First-principles data

[DFT (r2SCAN)] GaN:Ti (P63mc, [Ti] = 2.7×10²¹ cm⁻³, 6.25% of Ga sites), periodic array of neutral dopants, at the undoped r2SCAN lattice, a competing form, site symmetry 3m (remark: not checked against measurements): energy relative to the preferred form with site symmetry m = 0.05 eV, average first-shell distance around titanium = 1.983 angstrom, shortest nearest-neighbour bond length at the titanium atom = 1.974 angstrom, max. Ti NN distance = 2.011 angstrom, displacement of the Ti atom from its ideal lattice site = 0.03 angstrom, net magnetic moment per dopant = 0.90 Bohr magnetons
[DFT (r2SCAN)] β-Ga2O3 (C2/m) with Te on 4.17% of the Ga sites (1.6×10²¹ cm⁻³), periodic array of neutral dopants, site beside 6 O, at the undoped r2SCAN lattice, lowest competing form, site symmetry m (remark: not checked against measurements): energy relative to the preferred form with site symmetry m = 0.06 eV, average first-shell distance around tellurium = 2.151 angstrom, shortest nearest-neighbour bond length at the tellurium atom = 2.050 angstrom, max. Te NN distance = 2.277 angstrom, displacement of the Te atom from its ideal lattice site = 0.09 angstrom
[DFT (r2SCAN)] InN:C (P63mc, [C] = 2.0×10²¹ cm⁻³, 6.25% of In sites), periodic array of neutral dopants, at the undoped r2SCAN lattice, a competing form, site symmetry 3m (remark: not checked against measurements): energy relative to the preferred form with site symmetry m = 1.43 eV, average first-shell distance around carbon = 1.866 angstrom, shortest nearest-neighbour bond length at the carbon atom = 1.415 angstrom, max. C NN distance = 3.220 angstrom, displacement of the C atom from its ideal lattice site = 0.62 angstrom